First-principles data

Task: estimate the r²SCAN+D3(BJ)-ATM result for AlVO4 [Fd-3m].
Answer: cell volume per atom 10.9 Å³ per atom

Q: What does HSE06 give for V8Au [I4/mmm, #139] (+2% (001) biaxial strain)?
A: The cell volume per atom is 13.7 Å³ per atom.

Task: estimate the r²SCAN+SOC result for MgHg2Zn2S5 [Imm2].
Answer: cell volume per atom 22.5 Å³ per atom

Task: estimate the PET-OMAD-S (machine-learned potential) result for TaAu [P4/nmm] (+1.2% uniaxial strain along [100]).
Answer: cell volume per atom 17.2 Å³ per atom

Task: estimate the rev-vdW-DF2 result for ordered CdSnSe0.5Te1.5 [R3m, #160].
Answer: cell volume per atom 29.7 Å³ per atom

Q: What does PBEsol give for HfTi5N6 [P4/mmm]?
A: The cell volume per atom is 9.7 Å³ per atom.

Q: What does r2SCAN give for MgTiN2 [R-3m, #166]?
A: The cell volume per atom is 9.8 Å³ per atom.

Task: estimate the vdW-DF2 result for VMoSe3Te [P3m1, #156].
Answer: cell volume per atom 24.8 Å³ per atom